We ran HSE06 on r2SCAN geometries on a Zn atom (bonded to 4 O; to 5 O without the defect; 2.34 Å from the defect) at an O vacancy holding two H (charge +2; as one H on metal and a hydroxyl; the missing O was bonded to 3 In; nearest metals In at 1.8 Å, In at 2.5 Å, In at 2.7 Å, Zn at 3.3 Å and In at 3.5 Å) in In-Ga-Zn oxide (amorphous, 3:1:1 metal atomic ratio) (remark: such values missed their lab check; a learned potential made the glass) and found that its quadrupole coupling C_Q of ⁶⁷Zn is 31.7 MHz.

When the aqueous conversion of [Hf(C2H4NO2)(OH)3(H2O)2] (distorted pentagonal bipyramidal, singlet, ligand bound by 1 O on N and 1 carbonyl O, protonated at amide N) to [Hf(C2H4NO2)(OH)3(H2O)] (octahedral, singlet, ligand bound by 1 O on N and 1 carbonyl O, protonated at amide N) (balanced by liquid water; ligand, in any protonation state: acetohydroxamate) is calculated with LC-ωPBE-D3(BJ)/SMD//B3LYP-D4 with no outer waters (remark: not checked against measurements), the standard Gibbs energy change at 25 °C is -27.2 kJ/mol.

When Mo(CO)₂⁻ formation through loss of neutral NH₃ in DEA to gaseous Mo(CO)₂(NH₃) is calculated with ωB97M-V//ωB97X-D3(BJ) (remark: not checked against measurements; a ground state's spin is unsure), the thermochemical threshold energy at 0 K is 0.13 eV.

We ran rev-vdW-DF2 on atomic Si adsorbed on Si-terminated Mo5Si3(110) (remark: this method missed its lab check) and found that its formation energy (against SiH4(g) and H2(g)) is -0.01 eV.

When the second transition state in the aqueous oxidation of the Ga-As bond of Ga(OH)2(H2O)-AsH2 (a cluster model of GaAs) by H2O2 (4 further explicit waters, etchant at 1 mol/L, multistep oxidation; at this point: 2 H transfers) is calculated with B3LYP-D4/C-PCM, the Ga-As distance (bond to the leaving group) is 2.481 Å and the magnitude of the imaginary frequency is 672 cm-1.

When sphalerite-type AlN with Zn and Ta occupying 16.7% and 8.33% of the cation sublattice, respectively (stress-free, one quasi-random Al36Zn8Ta4N48 cell) is calculated with r2SCAN+rVV10, the effective coordination number of N is 3.8 and the mean bond length of N is 1.911 Å.

When an In atom (bonded to 5 O at 2.06 to 2.41 Å) in amorphous oxide of In and Ga in the atomic ratio 1:5 (defect-free, quenched sample 1) is calculated with DFT-r2SCAN (remark: such values missed their lab check, which had only other elements; a learned potential made the glass; the sign means little, as η is near 1), the quadrupole coupling C_Q of ¹¹⁵In is -129 MHz and the field-gradient asymmetry η is 0.99.

When C_i near the SiO₂/4H-SiC(112̄0) interface (0.9 Å into the 4H-SiC from interface 1, bonded to 1 C + 2 Si at charge +2, bonded to 1 C + 3 Si at charge -2) is calculated with DFT-HSE06 (remark: one site in one model; a lower state of another sort isn't counted; the defect moves or rebonds away from this site; this method missed its lab check; includes rebonding), the vertical level above valence band of 4H-SiC (charge +1 to 0) is 1.65 eV, the relaxation energy after the vertical transition (charge +1 to 0) is 0.89 eV, the vertical level above valence band of 4H-SiC (charge 0 to +1) is 0.15 eV, the relaxation energy after the vertical transition (charge 0 to +1) is 0.62 eV and the mass-weighted displacement ΔQ between the charge states (+1/0) is 9.0 amu^½ Å.